With r2SCAN+rVV10, we obtain for TaCl5 on Ge(100)(2×1) with a single OH and a single H on each dimer, the OH groups aligned on one side of the row (adsorbed as the whole molecule, 0.78 per square nanometre) (remark: a bond of the surface opens) a slab deformation energy of 2.40 eV, a ΔE_def of the adsorbate of 1.53 eV, an interaction energy of the deformed adsorbate and surface of -5.89 eV, a nonlocal dispersion component of E_ads of -0.52 eV, a ΔE_ZPE on adsorption of 0.01 eV and a highest-frequency harmonic mode of the adsorbate of 392 1/cm.